DFT results

Q: What does r²SCAN give for Ca2BN2H (Pnma)?
A: The shortest B–N distance is 1.32 Å, the shortest Ca–N distance is 2.33 Å and the shortest Ca–H distance is 2.35 Å.

Task: estimate the r²SCAN result for BaTaO<sub>3</sub> (barium tantalum oxide) (Pm-3m).
Answer: shortest Ta–O distance 2.05 Å and shortest Ba–O distance 2.89 Å

Task: estimate the r2SCAN+U result for double perovskite Ca<sub>2</sub>FeOsO<sub>6</sub>.
Answer: shortest Os–O distance 1.96 Å, shortest Fe–O distance 2.01 Å and shortest Ca–O distance 2.31 Å

Q: What does r²SCAN give for BaZr<sub>2</sub>O<sub>5</sub> (barium zirconium oxide) (C2/m)?
A: The shortest Zr–O distance is 1.94 Å and the shortest Ba–O distance is 2.67 Å.

Q: What does r2SCAN+U+rVV10 give for CdCl2-type nickel(IV) oxide?
A: The shortest Ni–O distance is 1.86 Å.

Q: What does r2SCAN+rVV10 give for gadolinium tritelluride (Cmcm)?
A: The shortest Te–Te bond length is 3.06 Å and the shortest Gd–Te distance is 3.20 Å.

Q: What does r2SCAN+rVV10 give for BaAg<sub>2</sub>SnSeS<sub>3</sub> (P1)?
A: The shortest Sn–S distance is 2.40 Å, the shortest Ag–S distance is 2.45 Å, the shortest Sn–Se distance is 2.53 Å and the shortest Ba–S distance is 3.30 Å.

Task: estimate the r²SCAN result for MoMn<sub>2</sub>P<sub>12</sub> (molybdenum manganese phosphide) (C2/c).
Answer: shortest Mn–P distance 2.18 Å, shortest P–P bond length 2.19 Å and shortest Mo–P distance 2.48 Å

Q: What does r2SCAN+rVV10 give for ordered Hg<sub>0.5</sub>Cd<sub>0.5</sub>Se (Cm)?
A: The shortest Cd–Se distance is 2.64 Å and the shortest Hg–Se distance is 2.66 Å.

Q: What does r2SCAN+rVV10 give for BiGeTe3 (C2/m)?
A: The shortest Te–Te bond length is 2.76 Å, the shortest Ge–Te distance is 2.83 Å and the shortest Bi–Te distance is 3.00 Å.

Task: estimate the r²SCAN result for BaLaMgNbO<sub>6</sub> (F-43m).
Answer: shortest Nb–O distance 1.98 Å, shortest Mg–O distance 2.05 Å, shortest Ba–O distance 2.84 Å and shortest La–O distance 2.84 Å

Task: estimate the r2SCAN+rVV10 result for C<sub>6</sub>H<sub>10</sub>N<sub>4</sub>O<sub>8</sub>S<sub>2</sub>Zn (P-1).
Answer: shortest O–H distance 0.97 Å, shortest N–H distance 1.02 Å, shortest C–H distance 1.08 Å, shortest C–N distance 1.33 Å, shortest C–C bond length 1.39 Å and shortest O–S distance 1.45 Å

Task: estimate the r²SCAN result for EuIr<sub>2</sub>P<sub>2</sub> (europium iridium phosphide) (P3<sub>2</sub>21).
Answer: shortest Ir–P distance 2.25 Å and shortest Eu–P distance 3.05 Å

Q: What does r²SCAN give for CuGaOS (P2<sub>1</sub>/c)?
A: The shortest Ga–O distance is 1.85 Å, the shortest Ga–S distance is 2.20 Å and the shortest Cu–S distance is 2.28 Å.

Task: estimate the r2SCAN+rVV10 result for Ag2CdSiTe3Se (Cm).
Answer: shortest Si–Se distance 2.30 Å, shortest Si–Te distance 2.52 Å, shortest Ag–Se distance 2.62 Å and shortest Cd–Se distance 2.74 Å

Task: estimate the r2SCAN+rVV10 result for CuGaTeSe (I212121).
Answer: shortest Cu–Se distance 2.42 Å, shortest Ga–Se distance 2.46 Å and shortest Cu–Te distance 2.54 Å

Q: What does r²SCAN give for disodium metasilicate (Cmc2<sub>1</sub>)?
A: The shortest Si–O distance is 1.60 Å and the shortest Na–O distance is 2.29 Å.

Q: What does r²SCAN give for Ta3B4 (Immm)?
A: The shortest B–B bond length is 1.79 Å and the shortest Ta–B distance is 2.36 Å.

Task: estimate the r²SCAN result for distrontium silicate (Fddd).
Answer: shortest Si–O distance 1.64 Å and shortest Sr–O distance 2.48 Å

Q: What does r²SCAN give for ordered Hg<sub>0.5</sub>Zn<sub>0.5</sub>O (R-3m)?
A: The shortest Hg–O distance is 1.98 Å and the shortest Zn–O distance is 2.12 Å.

Q: What does r2SCAN+rVV10 give for ordered Mg<sub>0.2</sub>Cd<sub>0.8</sub>Te (R3m)?
A: The shortest Mg–Te distance is 2.79 Å and the shortest Cd–Te distance is 2.82 Å.

Task: estimate the r2SCAN+U result for LaCoSeO6 (P312).
Answer: shortest Se–O distance 1.80 Å, shortest Co–O distance 1.90 Å and shortest La–O distance 2.43 Å

Q: What does r²SCAN give for Ag<sub>2</sub>CuSbS<sub>4</sub> (I-42m)?
A: The shortest Cu–S distance is 2.31 Å, the shortest Sb–S distance is 2.41 Å and the shortest Ag–S distance is 2.54 Å.

Task: estimate the r2SCAN+U result for SrV10O15 (Cmce).
Answer: shortest V–O distance 1.94 Å and shortest Sr–O distance 2.74 Å

Q: What does r2SCAN+rVV10 give for Sb2F7 (P21/m)?
A: The shortest Sb–F distance is 1.89 Å.

Task: estimate the r²SCAN result for titanium oxide sulfate (Pnma).
Answer: shortest S–O distance 1.46 Å and shortest Ti–O distance 1.78 Å

Q: What does r²SCAN give for Na4Al3Si3O12I (P-43n)?
A: The shortest Si–O distance is 1.62 Å, the shortest Al–O distance is 1.74 Å, the shortest Na–O distance is 2.34 Å and the shortest Na–I distance is 3.10 Å.

Q: What does r²SCAN give for DyNbO4 (C2/c)?
A: The shortest Nb–O distance is 1.85 Å and the shortest Dy–O distance is 2.31 Å.

Q: What does r²SCAN give for Ca<sub>3</sub>NbO<sub>6</sub> (calcium niobium oxide) (R-3)?
A: The shortest Nb–O distance is 1.99 Å and the shortest Ca–O distance is 2.30 Å.

Task: estimate the r2SCAN+rVV10 result for niobium(V) oxytriiodide (C2).
Answer: shortest Nb–O distance 1.80 Å and shortest Nb–I distance 2.66 Å

Task: estimate the r2SCAN+rVV10 result for HfS2 (R-3m).
Answer: shortest Hf–S distance 2.54 Å

Task: estimate the r2SCAN+rVV10 result for BaSn<sub>2</sub>IF<sub>5</sub> (Pmma).
Answer: shortest Sn–F distance 2.07 Å, shortest Ba–F distance 2.66 Å and shortest I–F distance 3.57 Å